When C$_3$H$_9$ISn [P2$_1$/m, no. 11] is calculated with r2SCAN+D3(BJ), the lowest zone-center optical phonon frequency (negative if imaginary) is 25.48 cm^-1. We ran r²SCAN on InGa$_2$Al$_3$As$_6$ [P3m1, no. 156] and found that its ΔE$_f$ is -0.51 eV atom⁻¹.